DFT results

Task: estimate the revPBE result for a neutral Ge vacancy in GeSi4C [P3m1] (24-atom cell).
Answer: near-Fermi-level density of states (DOS, window half-width ≈ 0.4 eV) 0.202 states/eV per atom